| crystal | system | functional | remark | result |
|---|---|---|---|---|
| Mo deposition on an Mo(110) substrate by thermal ALD with sequential exposures to MoO₂F₂ and then (CH₃)₃CNH₂ | doses: 10 Pa for 2 s then 100 Pa for 10 s, with 5 s purges | a mean-field microkinetic model on RPBE//rev-vdW-DF2 (worse than guessing on published processes) | this model missed its lab check; saturation is unsure, as dense layers rebuild the surface; no growth of Mo; that may be false, as this functional puts deposition too far uphill | net Mo growth per cycle (100 °C) 0.00 atoms/nm²; net Mo growth per cycle (200 °C) 0.00 atoms/nm²; net Mo growth per cycle (300 °C) 0.00 atoms/nm²; net Mo growth per cycle (400 °C) 0.00 atoms/nm² |
| thermal ALD of Mo₃Si on Si-terminated Mo₃Si(110) using MoF₆, SiCl₄ and H₂ in sequence | doses: 10 Pa for 2 s then 100 Pa for 10 s then 100 Pa for 10 s, with 5 s purges | a mean-field microkinetic model on r2SCAN+rVV10//rev-vdW-DF2 (worse than guessing on published processes) | this model missed its lab check; saturation is unsure, as dense layers rebuild the surface; no growth of Mo3Si; that may be false, as this functional puts deposition too far uphill | net Mo growth per cycle (100 °C) 0.00 atoms/nm²; net Si growth per cycle (100 °C) 0.00 atoms/nm²; net Mo growth per cycle (200 °C) 0.00 atoms/nm²; net Si growth per cycle (200 °C) 0.00 atoms/nm²; net Mo growth per cycle (300 °C) 0.063 atoms/nm²; net Si growth per cycle (300 °C) 0.00 atoms/nm² |
| thermal atomic layer deposition of MoSi₂ from MoO₂Br₂, followed by SiHCl₃ and then H₂, on the Si-terminated (112) surface of tetragonal MoSi₂ | doses: 10 Pa for 2 s then 100 Pa for 10 s then 100 Pa for 10 s, with 5 s purges | a mean-field microkinetic model on RPBE//rev-vdW-DF2 (worse than guessing on published processes) | this model missed its lab check; some by-products' volatility is assumed; saturation is unsure, as dense layers rebuild the surface; no growth of MoSi2, with solid SiO2 favoured; that may be false, as this functional puts deposition too far uphill; not yet steady | net Mo growth per cycle (100 °C) 0.010 atoms/nm²; net Si growth per cycle (100 °C) -0.0067 atoms/nm²; net Mo growth per cycle (400 °C) -0.0070 atoms/nm²; net Si growth per cycle (400 °C) -0.015 atoms/nm² |